Computed values

With r2SCAN+rVV10, we obtain for an O atom (in a molecule with no bond to the surface; bonded to C and Si; one of 4 alike) of intact adsorbed Si(OEt)4 on OH-terminated amorphous SiO<sub>2</sub> (4.1 OH nm⁻²) (adsorption density 0.69 nm⁻²) (remark: one small patch, and a learned potential made the glass; the surface is metastable, as it has a lower form) a bond length O-C of 1.44 Å, a bond length O-Si of 1.62 Å and a height above the adsorbate-free surface's top heavy atom of 1.8 Å.
With r2SCAN+rVV10, we obtain for an O atom (bonded to C, and to 2 Mo of the surface) of intact adsorbed CF3COOH on bare Mo(110) surface (adsorption density 0.89 nm⁻²) a bond length O-C of 1.41 Å, a shortest bond length O-Mo (to the surface) of 2.15 Å, a longest bond length O-Mo (to the surface) of 2.17 Å and a height above the adsorbate-free surface's top heavy atom of 1.6 Å.
With r2SCAN+rVV10, we obtain for an O atom (in C2F3O2; bonded to C, and to Hf of the surface; one of 2 alike) of reacted CF3COOH (split into C2F3O2 (on Hf) and H (on O)) on (-111)-oriented monoclinic HfO<sub>2</sub> after surface hydroxylation (2.3 × 10¹⁴ terminal and 2.3 × 10¹⁴ bridging OH groups/cm²) (adsorption density 0.76 nm⁻²) (remark: other products may be lower) a bond length O-C of 1.26 Å, a bond length O-Hf (to the surface) of 2.20 Å and a height above the adsorbate-free surface's top heavy atom of 0.1 Å.